Simulation summary

| Formula | Symmetry | Case | Method | Refractive index at 1550 nm (for photon energies below the direct gap) | Birefringence at 1550 nm (if below the direct band gap) |
|---|---|---|---|---|---|
| KPt2S3 | R-3m | gap: HSE06, wavelength: 1550, thickness: 500 | r²SCAN with independent particles and HSE06's gap, at 1550 nm | 2.80 | 0.636 |